DFT results

formula & space group & system & functional & remark & result \\
\hline
Ca4Bi2O & I4/mmm & N on O's site & a hydrogen-like model (on r2SCAN+rVV10's band mass) & a hydrogen-like estimate & defect's acceptor level, above the valence-band top 0.01 eV; defect's deepest level, from the nearer band edge 0.01 eV \\
Ni2HfGe & Cmcm, No. 63 & - & r2SCAN & - & shear modulus 71 GPa; Young's modulus 189 GPa \\
Mg6MnO8(100) surface & Fm-3m, No. 225 & - & r2SCAN & - & surface energy 1.1 J/m2 \\
Mg2HgZn2Se5 & I-4m2, No. 119 & - & r2SCAN+rVV10 & - & magnetic moment 0.0 μB/atom \\
La4Se7S & P1, No. 1 & - & HSE06 & - & computed band gap 0.6 eV \\
BiGaO3 & Pcca, No. 54 & - & r2SCAN & - & mean linear thermal expansion at 300 K in the full quasi-harmonic approximation by r2SCAN 5.6 10⁻⁶/K; share of the positive part of the expansion at 300 K that modes with a negative Grüneisen parameter cancel, by r2SCAN 3 % \\
NdPt3Cu2 & P6/mmm & - & r2SCAN & 4f moments left out & magnetic moment 0.0 μB/atom \\
ZrFeP & Pnma, No. 62 & - & r2SCAN+rVV10 & - & surface energy of the lowest termination of the easiest face 2.01 J/m² \\
Ti3Br & Cmcm, No. 63 & no spin & r2SCAN & - & density 5.60 g/cm³; cohesive energy 3.94 eV/atom; states at Fermi level 0.888 per eV per atom \\
AgVI3 & R-3, No. 148 & - & r2SCAN+U+rVV10 & the magnetic order is undecided & magnetic moment 0.6 μB/atom \\
MnPd5Ge & P4/mmm & - & r2SCAN & - & formation energy -0.4 eV/atom \\
Y2Co2Zn & Immm, No. 71 & - & r2SCAN & - & magnetic moment 0.4 μB/atom \\
NpNbO4 & C2/c & - & r2SCAN & - & formation energy -3.3 eV/atom \\
Sc3InN2 & P63/mmc, No. 194 & interstitial chlorine (Cl_i) & r2SCAN & with the framework broken & binding energy of one added Cl atom -0.95 eV \\
Ba2SrTeO6 & C2/m & - & r2SCAN+U, scaled to measurement & - & energy of Mn²⁺'s emission from r2SCAN+U 2.40 eV \\
PtSc6S4 & Cmcm, No. 63 & neutral vacancy on the sulfur sublattice (V_S) & r2SCAN & - & change of the net moment by a vacancy 0.00 μB \\
10H-ZnS & P63mc & - & r2SCAN & no self-trapped carrier was found & hole self-trapping energy 0.00 eV \\
pyrochlore Lu2Ti2O7 & Fd-3m & - & HSE06 & - & computed least direct gap 4.39 eV; computed band gap with spin-orbit coupling 4.35 eV \\
RhB & P63/mmc & - & r2SCAN & - & density 9.35 g/cm³; energy above competing phases -64 meV/atom; cohesive energy 6.25 eV/atom; states at Fermi level 0.13 per eV per atom \\
TmRhAl & Pnma, No. 62 & - & r2SCAN & - & bulk modulus 122 GPa \\
Ca3Al3GeTaO12 & Ia-3 & - & HSE06 & - & magnetic moment 0.0 μB/atom \\
Na2PO3 & C2/m, No. 12 & - & HSE06 & - & computed band gap 6.1 eV \\
BaPd3Cu2 & P6/mmm, No. 191 & neutral vacancy on the barium sublattice (V_Ba) & PBEsol & - & change of the net moment by a vacancy 0.00 μB \\
Tb11Ni4In9 & Cmmm, No. 65 & - & r2SCAN & - & bulk modulus 71 GPa \\